rhombohedral CoNiGe$_4$ (space group R-3m, no. 166) | SevenNet-l3i5 (machine-learned potential) | incompressibility: 112 GPa
orthorhombic TaMo (space group Cmmm, no. 65), ε$_{biax}$ = +0.75% in the (100) plane | EAM (force field) | volume per atom: 16.8 Å^3/atom
trigonal LiSbO$_2$ (space group P3m1, no. 156), P = 2 GPa | PBE+D3(BJ) (remark: doubtful) | calculated energy gap: 1.02 eV
Ge3SiO8 (space group Cmmm), +0.5% biaxial strain in the (100) plane | AM05 | electron effective mass m*: 0.25 m_e
cubic potassium hexachlorotungstate(IV) (space group Fm-3m, no. 225) | rev-vdW-DF2 | DOS within ~0.2 eV of E$_F$: 1.118 states/eV per atom
CuH2N (space group I-4), at 2 GPa | r2SCAN meta-GGA | hole effective mass (harmonic mean over directions): 2.638 m_e
rhombohedral LiFeC$_2$O$_6$ (space group R32, no. 155) | GGA-PBE | magnetic moment per atom: 0.50 μB/atom
monoclinic Ge$_9$C (space group Cm, no. 8), ε$_{biax}$ = +3% in the (010) plane | GGA-PBEsol | volume per atom: 21.3 Å^3/atom
tetragonal SnSi$_3$Ge$_4$ (space group I-42m, no. 121) | GGA-PBE | volume per atom: 23.7 Å^3/atom
gamma-magnesium hydride, ε$_{biax}$ = -2% in the (001) plane | TPSS | electron effective mass m*: 0.55 m_e
cubic PbTi$_2$SnO$_6$ (space group Fm-3m, no. 225) | GGA-PBEsol | a: 7.823 Å | density: 7.181 g/cm³ | mean nearest-neighbor separation: 2.118 Å
orthorhombic Cs$_3$CuMnO$_4$ (space group Cmcm, no. 63) | r2SCAN meta-GGA | largest local magnetic moment (spin contribution): 3.620 Bohr magnetons